First-principles data

Calculations on 1,3-dimethylimidazol-2-ylidene adsorbed on dried amorphous SiO2, with strained, exposed Si and 1.4 free OH per nm² (coverage 0.69 per nm², intact) with r2SCAN+rVV10 (remark: this method missed its lab check; one small patch, and a learned potential made the glass; the surface is metastable, as it has a lower form) yield an adsorption energy E_ads (negative = exothermic) of -2.86 eV. With ωB97M-V//r2SCAN+rVV10, we obtain for HF adsorbed on Si(111), with one OH on each top Si atom (coverage 0.87 per nm², intact) (remark: not checked against measurements; an idealized termination) an adsorption energy E_ads (negative = exothermic) of -0.70 eV.